Hf substituting for one Si atom in the outermost layer of the Mo/Si-terminated tetragonal MoSi2(110) surface
functional: rev-vdW-DF2
Hf height above the topmost atoms of the clean surface: 0.25 angstrom
Δr(Hf) relative to the lattice site: 0.26 angstrom
shortest d(Hf–Si): 2.63 angstrom
shortest d(Hf–Mo): 2.70 angstrom
Hf Bader charge: 1.18 e
largest atomic displacement in the host lattice: 0.12 angstrom